Formula & Space group & Theory & Remark & Result \\
\hline
RhZn & Pm-3m & r2SCAN meta-GGA & not checked against measurements & squared Drude plasma energy 53.2 eV² \\
HfMo2 & Fd-3m & RPBE & not checked against measurements & squared Drude plasma energy 24.3 eV² \\
L12 Al3Sc & - & RPBE & not checked against measurements & squared Drude plasma energy 32.0 eV² \\
InLi2Pt & F-43m & r2SCAN with spin–orbit coupling & not checked against measurements & squared Drude plasma energy 48.6 eV² \\
HfNi2Si2 & I4/mmm & r2SCAN meta-GGA & not checked against measurements & squared Drude plasma energy (along a) 22.8 eV²; squared Drude plasma energy (along c) 44.9 eV² \\
AuGa2 & Fm-3m & r2SCAN meta-GGA & not checked against measurements & squared Drude plasma energy 59.8 eV² \\
Heusler InMgNi2 & - & r2SCAN meta-GGA & not checked against measurements & squared Drude plasma energy 43.8 eV² \\
B3Nb2 & Cmcm & DFT (PBEsol) & not checked against measurements & squared Drude plasma energy (along a) 31.1 eV²; squared Drude plasma energy (along b) 23.4 eV²; squared Drude plasma energy (along c) 40.5 eV² \\
Al3Pt2 & P-3m1 & DFT (PBEsol) & not checked against measurements & squared Drude plasma energy (along a) 35.2 eV²; squared Drude plasma energy (along c) 18.4 eV² \\
HfRh3 & Pm-3m & r2SCAN with spin–orbit coupling & not checked against measurements & squared Drude plasma energy 36.7 eV² \\
In2Pt & Fm-3m & RPBE & not checked against measurements & squared Drude plasma energy 55.2 eV² \\
Be2Nb3 & P4/mbm & DFT (PBEsol) & not checked against measurements & squared Drude plasma energy (along a) 15.4 eV²; squared Drude plasma energy (along c) 27.0 eV² \\
In2LiRu & Fm-3m & r2SCAN meta-GGA & not checked against measurements & squared Drude plasma energy 37.0 eV² \\
CaCu2Si2 & I4/mmm & DFT (PBEsol) & not checked against measurements & squared Drude plasma energy (along a) 30.3 eV²; squared Drude plasma energy (along c) 43.6 eV² \\
L1₁-ordered CuPt & - & RPBE & not checked against measurements & squared Drude plasma energy (along a) 56.4 eV²; squared Drude plasma energy (along c) 23.2 eV² \\
CaAg & Cmcm & DFT (PBEsol) & not checked against measurements & squared Drude plasma energy (along a) 18.7 eV²; squared Drude plasma energy (along b) 19.7 eV²; squared Drude plasma energy (along c) 35.0 eV² \\